r²SCAN gives a random wurtzite Zn0.917Cd0.083O alloy a mean Bader charge on zinc atoms of 1.29 e, a mean Bader charge on cadmium atoms of 1.22 e and a mean Bader charge on oxygen atoms of -1.28 e.

r2SCAN+rVV10 gives wurtzite Zn0.67Mg0.33O with Y on 4.17% of the cation sites and compensating vacancies on 2.08% of the cation sites (stress-free, one quasi-random Zn29Mg16Y2O48 cell) a mean qB(Zn) of 1.28 e, a mean qB(Mg) of 1.74 e, a mean qB(Y) of 2.17 e and a mean qB(O) of -1.44 e.

r2SCAN+rVV10 predicts that h-BN-like ZnO with 33.3% Mg substitution on the cation sublattice, layers constrained to be planar (+2% biaxial strain relative to the wurtzite phase's (0001) plane, one Zn32Mg16O48 SQS cell) has a mean qB(Zn) of 1.30 e, a mean qB(Mg) of 1.74 e and a mean qB(O) of -1.45 e.

r2SCAN+rVV10 predicts that h-BN-like ZnO with 25% Mg substitution on the cation sublattice, layers constrained to be planar (stress-free, Zn36Mg12O48 SQS supercell, one configuration) has a mean qB(Zn) of 1.30 e, a mean qB(Mg) of 1.74 e and a mean qB(O) of -1.41 e.

r2SCAN+rVV10 predicts that Zn-substituted m-phase ZrO2 (P21/c) with a Zn cation fraction of 3.12% and a compensating O-vacancy fraction of 1.56% (εxx = εyy = 0% referred to the polar phase's (001) plane, this phase's own lowest-energy orientation, one SQS realization, Zr31ZnO63) has a mean qB(Zn) of 1.37 e, a mean qB(Zr) of 2.68 e and a mean qB(O) of -1.34 e.

r2SCAN+rVV10 gives wurtzite ZnO alloyed with Na and Ga at 8.33% and 8.33% of the cation sites, respectively (stress-free, Zn40Na4Ga4O48 SQS supercell, one configuration) a mean qB(Zn) of 1.29 e, a mean qB(Na) of 0.85 e, a mean qB(Ga) of 1.91 e and a mean qB(O) of -1.30 e.

r2SCAN+rVV10 gives zinc blende ZnO with In on 4.17% of the cation sites and compensating vacancies on 2.08% of the cation sites (stress-free, one quasi-random Zn45In2O48 cell) a mean qB(Zn) of 1.28 e, a mean qB(In) of 1.83 e and a mean qB(O) of -1.28 e.

r²SCAN predicts that a random zinc-blende Zn0.5Cd0.5Se alloy has a mean Bader charge on zinc atoms of 0.84 e, a mean Bader charge on cadmium atoms of 0.81 e and a mean Bader charge on selenium atoms of -0.83 e.